DFT results

With OFR2, we obtain for AlTlCu2S4 [I-4] a volume of 20.0 Å³ per atom.
With vdW-DF-C09, we obtain for MoW4Ta2 [Cm] (remark: doubtful: it includes the strain energy of another functional's geometry) a formation energy of -0.09 eV per atom.